Calculated properties

HfCu2BaSe4 (I222, No. 23), (100) facet, 12.6 Å thick by sX-LDA → calculated Eg 2.17 eV
Ga3NPSb (Imm2, No. 44) by LDA → calculated Eg 0.00 eV
ZrHf3N3 (R3m, No. 160), (11-20) facet, 6.4 Å thick by HSE12s → calculated Eg 0.00 eV
GdTe2 (P4/nmm, No. 129), (100) facet, 4.4 Å thick by HISS (remark: doubtful) → calculated Eg 0.92 eV